Simulation summary

HSE06 gives CoGe₂ [P4₂/mnm, #136] (+1% biaxial strain in the (001) plane) a density of states within about 0.2 eV of the Fermi energy of 0.294 states/eV per atom, an energy difference ΔE with respect to the unstrained lattice of 1.683 meV atom⁻¹ and a direction-averaged in-plane stress σ_ip (positive for tension) of 1.833 GPa.
PBEsol gives Mg₃Au₄Mn [I4/mmm, #139] (+1.5% biaxial strain in the (001) plane) a density of states within about 0.2 eV of the Fermi energy of 0.350 states/eV per atom, a degree of spin polarisation around E_F of -16.12 %, a highest spin moment of any atom of 3.821 Bohr magnetons, an energy difference ΔE with respect to the unstrained lattice of 2.312 meV atom⁻¹ and a direction-averaged in-plane stress σ_ip (positive for tension) of 1.228 GPa.
HSE06 gives AlCu₂Co₂Ir [Imm2, #44] a density of states within about 0.2 eV of the Fermi energy of 0.286 states/eV per atom, a degree of spin polarisation around E_F of -9.89 % and a highest spin moment of any atom of 2.182 Bohr magnetons.
WC gives Mg₂Ti₅ [C2/m, #12] a density of states within about 0.2 eV of the Fermi energy of 1.346 states/eV per atom.
rSCAN predicts that Ru₂TaP₂ [P-3m1, #164] has a density of states within about 0.2 eV of the Fermi energy of 0.649 states/eV per atom.
PBEsol gives Ni₄MnPd₄ [I4/mmm, #139] a density of states within about 0.2 eV of the Fermi energy of 1.166 states/eV per atom, a degree of spin polarisation around E_F of -32.55 % and a highest spin moment of any atom of 3.333 Bohr magnetons.
LDA gives Ir2AgCuAl6 [P3m1] (on the lattice of Ni2AgCuAl6) a density of states within about 0.2 eV of the Fermi energy of 0.251 states/eV per atom.
r²SCAN predicts that cubic perovskite BaRuO3 [Pm-3m] (at 12 GPa) has a density of states within about 0.2 eV of the Fermi energy of 0.262 states/eV per atom, a degree of spin polarisation around E_F of -44.89 % and a highest spin moment of any atom of 1.437 Bohr magnetons.
PBEsol predicts that InSbO₂ [R-3m, #166] has a density of states within about 0.2 eV of the Fermi energy of 0.159 states/eV per atom, a Fermi velocity averaged over the Fermi surface of 12.07 10⁵ m/s, an isotropic shear modulus μ (Hill approximation) of 44.53 GPa, a VRH-averaged elastic modulus E of 119.3 GPa, a C11 of 186.8 GPa and a C12 of 83.32 GPa.
r²SCAN predicts that a sheet of ReMoTe4 has a density of states within about 0.2 eV of the Fermi energy of 0.315 states/eV per atom.
WC gives AlB₂ [P6/mmm, #191] (+2% uniaxial strain along [11-20]) a density of states within about 0.2 eV of the Fermi energy of 0.124 states/eV per atom.
HSEsol predicts that MoSi₂ [P4/mmm, #123] (on the lattice of FeSi2) has a density of states within about 0.2 eV of the Fermi energy of 0.363 states/eV per atom and a Fermi velocity averaged over the Fermi surface of 5.952 10⁵ m/s.
mBEEF gives V₃TaTi₂C₄ [P-3m1, #164] (at 8 GPa) a density of states within about 0.2 eV of the Fermi energy of 0.445 states/eV per atom, a degree of spin polarisation around E_F of 19.01 % and a highest spin moment of any atom of 1.062 Bohr magnetons.
MS-B86bl predicts that Ca2Au2Ga3Al [Cm] has a density of states within about 0.2 eV of the Fermi energy of 0.293 states/eV per atom.
PBEsol gives Sc4Sb2SiP [P-3m1] a density of states within about 0.2 eV of the Fermi energy of 0.364 states/eV per atom, an isotropic shear modulus μ (Hill approximation) of 36.32 GPa, a VRH-averaged elastic modulus E of 94.73 GPa, a C11 of 102.8 GPa, a C12 of 56.17 GPa and a C13 of 72.96 GPa.
rev-vdW-DF2 predicts that Ni₂PdCoSi₄ [Pm, #6] has a density of states within about 0.2 eV of the Fermi energy of 0.265 states/eV per atom.